[ωB97M-V//ωB97X-D3(BJ)] gas-phase dissociative ionization e⁻ + IrMe(CO)4 → IrMe(CO)3⁺ + CO + 2 e⁻ (remark: not checked against measurements; far from the other functionals): thermochemical threshold energy at 0 K = 9.07 eV
[ωB97M-V//ωB97X-D3(BJ)] the gas-phase ion-pair formation e⁻ + SbO2 → SbO⁺ + O⁻ + e⁻ (remark: not checked against measurements): thermochemical threshold energy at 0 K = 9.68 eV
[B2GP-PLYP-D3(BJ)//ωB97X-D3(BJ)] gas-phase dissociative ionization e⁻ + Al(iBu)2 → Al(iBu)⁺ + iBu + 2 e⁻ (remark: not checked against measurements): thermochemical threshold energy at 0 K = 8.90 eV
[B2GP-PLYP-D3(BJ)//ωB97X-D3(BJ)] electron-impact ion-pair formation from gas-phase C₂F₅Cl giving CF₃CFCl⁺ and F⁻, parent molecule: chloropentafluoroethane (remark: not checked against measurements): thermochemical threshold energy at 0 K = 10.45 eV